With PBEsol, we obtain for Al2GaInSb2As2 in Cm (+1.2% strain applied along the [010] axis) (remark: without LO-TO splitting) a highest phonon wavenumber at q = 0 (without LO–TO splitting) of 332 cm-1.